{"formula": "Ga3PSb2", "sg": "R3", "case": "In substituting for Ga (site 3 of 4), 1 out of 24", "xc": "SevenNet-0+D3(BJ) (machine-learned potential)", "ΔE_sub [eV]": 0.37}
{"formula": "W2TaTi2N5", "sg": "P3m1", "case": "C substituting for N (next to 3 Ta and 3 Ti), 1 out of 20", "xc": "DFT-HSE06", "ΔE_sub [eV]": 1.80}
{"formula": "Sn2Pt9Sc", "sg": "P4/mmm", "case": "In substituting for Sn, 1 out of 4", "xc": "PET-OMat-S (machine-learned potential)", "ΔE_sub [eV]": -0.07}
{"formula": "In3PAs2", "sg": "Pm", "case": "Ge substituting for P (site 1 of 2), 1 out of 4", "xc": "DFT-HSE06", "remark": "doubtful: it includes the strain energy of another functional's geometry", "ΔE_sub [eV]": 1.63}
{"formula": "BiAgMg", "sg": "P4/nmm", "case": "Ge substituting for Bi, 1 out of 8", "xc": "DFT-HSE06", "remark": "doubtful: it includes the strain energy of another functional's geometry", "ΔE_sub [eV]": 0.43}
{"formula": "V3Ti", "sg": "Fm-3m", "case": "Hf substituting for Ti, 1 out of 8", "xc": "OFR2", "remark": "doubtful: it includes the strain energy of another functional's geometry", "ΔE_sub [eV]": 0.42}
{"formula": "WSr3O6", "sg": "R-3", "case": "Ta substituting for W (site 1 of 2), 1 out of 4", "xc": "DFT (LDA)", "remark": "doubtful: it includes the strain energy of another functional's geometry", "ΔE_sub [eV]": 0.12}
{"formula": "Hf2PbBaO6", "sg": "Amm2", "case": "In substituting for Hf, 1 out of 6", "xc": "DFT-HSE06", "remark": "doubtful: it includes the strain energy of another functional's geometry", "ΔE_sub [eV]": 8.91}
{"formula": "IrLaSiN", "sg": "P4/nmm", "case": "Bi substituting for Ir, 1 out of 8", "xc": "rev-vdW-DF2", "remark": "doubtful: it includes the strain energy of another functional's geometry", "ΔE_sub [eV]": 5.53}
{"formula": "Bi4SnSc5", "sg": "I4/m", "case": "As substituting for Bi, 1 out of 12", "xc": "DFT-PBEsol", "ΔE_sub [eV]": -1.14}
{"formula": "NiRu2Sc3", "sg": "P4/mmm", "case": "Mn substituting for Ni, 1 out of 4", "xc": "DFT-PBEsol", "ΔE_sub [eV]": 1.47}
{"formula": "Gd2Ti2O7", "sg": "Fd-3m", "case": "La substituting for Gd, 1 in 8", "xc": "mBEEF", "remark": "doubtful: it includes the strain energy of another functional's geometry", "ΔE_sub [eV]": -0.21}
{"formula": "Nb2Li2Se3S", "sg": "P3m1", "case": "Hf substituting for Nb (next to 3 S and 3 Se), 1 out of 8", "xc": "DFT-PBEsol", "ΔE_sub [eV]": -0.73}
{"formula": "Nb3Si2", "sg": "P4/mbm", "case": "Ag substituting for Si, 1 out of 12", "xc": "DFT-PBEsol", "ΔE_sub [eV]": 2.25}
{"formula": "Al6CuTi7", "sg": "P2/m", "case": "Mo substituting for Ti (site 2 of 4), 1 out of 14", "xc": "mBEEF", "remark": "doubtful: it includes the strain energy of another functional's geometry", "ΔE_sub [eV]": 0.34}
{"formula": "Pd", "sg": "Fm-3m", "case": "Ge on a lattice site, 1 out of 27", "xc": "r2SCAN+SOC", "remark": "doubtful: it includes the strain energy of another functional's geometry", "ΔE_sub [eV]": -1.67}
{"formula": "Au", "sg": "Im-3m", "case": "Sc on a lattice site, 1 out of 32", "xc": "PET-MAD-S 1.6 (machine-learned potential)", "ΔE_sub [eV]": -2.66}
{"formula": "Ag3SiTe4", "sg": "I-42m", "case": "As substituting for Si, 1 out of 5", "xc": "DFT-r2SCAN", "ΔE_sub [eV]": 0.64}
{"formula": "V2Nb", "sg": "P6_3/mmc", "case": "Hf substituting for vanadium (6-fold site), 1 out of 24", "xc": "SCAN+rVV10", "remark": "doubtful: it includes the strain energy of another functional's geometry", "ΔE_sub [eV]": 1.02}
{"formula": "CdNi4Pr", "sg": "F-43m", "case": "Ga substituting for Cd, 1 out of 4", "xc": "SevenNet-l3i5 (machine-learned potential)", "ΔE_sub [eV]": -0.27}
{"formula": "Cu3Ni2Ba", "sg": "Cmcm", "case": "Pd substituting for Ni, 1 out of 8", "xc": "DFT-PBEsol", "ΔE_sub [eV]": -0.46}
{"formula": "MgZn5Te6", "sg": "P3m1", "case": "Ga substituting for Zn (site 2 of 5), 1 in 15", "xc": "DFT-PBEsol", "ΔE_sub [eV]": 1.00}
{"formula": "β-CuCNS", "sg": "P6_3mc", "case": "Ti substituting for Cu, 1 out of 8", "xc": "DFT-HSE06", "remark": "doubtful: it includes the strain energy of another functional's geometry", "ΔE_sub [eV]": 0.53}
{"formula": "In2Pt3", "sg": "P6_3/mmc", "case": "Ge substituting for In (site 1 of 3), 1 out of 16", "xc": "DFT-HSE06", "ΔE_sub [eV]": 0.47}